Simulation summary

compound & case & method & remark & log10 of the rate constant of the reaction from the adsorbed state in s⁻¹ (250 °C) \\
\hline
OH-terminated amorphous SiO2 (4.1 OH nm⁻²) & reaction O-[C3H9Si]* + ZrCl4 → O-ZrCl3* + [C3H9Si]Cl at a full inhibitor layer of (dimethylamino)trimethylsilane (bound by SiMe3(NMe2) + H* → SiC3H9* + C2H7N; 2.8 per nm²), less one molecule per cell,, supercell area 1.45 nm², p_gas = 10 Pa & transition-state theory on ωB97M-V//r²SCAN+rVV10 & not checked against measurements; one patch of a glass that a learned potential made; the slab has a lower form; with estimated vibrations & -1.8 \\